An O atom (bonded to 2 In and 1 Zn; 3.79 Å from the defect) at interstitial H (charge -1; as a hydroxyl; nearest metals Ga at 2.4 Å, Ga at 2.5 Å, Ga at 2.7 Å, In at 2.8 Å and Ga at 2.9 Å) in amorphous InGaZnO₄ (a-InGaZnO₄) was studied in LAK on r²SCAN geometries (remark: such values missed their lab check; a learned potential made the glass; it may ionize in a larger cell; metals trap two of the electrons, and in HSE06 such forms are almost never as stable as charge +1), where its nuclear quadrupole coupling constant C_Q of ¹⁷O equals 4.28 MHz.
Within ωB97M-V//r²SCAN+rVV10, the reaction O-H* + O-ZrCl3* → (O)2ZrCl2* + HCl (later ligand exchange; following O-H* + ZrCl4 → O-ZrCl3* + HCl; the grafted Zr is bonded to one O and one OH of the surface) on a-SiO₂ surface, OH coverage 4.1 nm⁻² (1.45 nm² cell) (remark: not checked against measurements; one patch of a glass that a learned potential made) is found to have a ΔE_rxn (separated products) of 0.84 eV, a reaction energy ΔE before by-product desorption, products adsorbed of 0.55 eV and an energy cost of desorbing the gaseous product from the surface of 0.29 eV.
the surface reaction MoCl₄(ads) + BH₂(ads) → MoCl₃(ads) + BH₂Cl(ads) on Mo(110) was studied in optB88-vdW//rev-vdW-DF2 (remark: the same calculation in rev-vdW-DF2 missed its lab check; only an estimate, as no saddle converged; the top lies below the separated reactants or products), where its Ea relative to separately adsorbed reactants equals 1.13 eV.
Within PBE0-D3(BJ)/SMD//B3LYP-D4, F⁻-mediated hydrolysis of the Si–Ge linkage in the SiGe model compound Si(GeH₃)(OH)₂-GeH₃ under aqueous conditions (3 further explicit waters, etchant at 1 mol/L, direct path with no adduct) (remark: this method missed its lab check) is found to have a ΔG(separated reactants → reactant complex) at 25 °C of 8.7 kJ/mol, a ΔG_TS1 vs. isolated reactants (Si-O forms, Si-Ge breaks, H transfer, 25 °C) of 62.4 kJ/mol, a ΔG of the intermediate vs. separated reactants (bond broken, new group bound to the center, 25 °C) of 25.0 kJ/mol, a TS2 free energy referenced to the free reactants (H-transfer step, T = 25 °C) of 25.8 kJ/mol and a Gibbs free energy of the product complex relative to the separated reactants at 25 °C of -73.1 kJ/mol.